Simulation summary

crystal & space group & case & method & result \\
\hline
In2O6SiZn & R-3, no. 148 & Ga substituting for Zn (Ga(Zn)), sublattice concentration 1/4 & PBEsol & substitutional energy 0.26 eV \\
(100)-oriented CsLiMgS2 surface & I-4m2, no. 119 & 4.2 Å thick layer & HSEsol & electron affinity 1.41 eV \\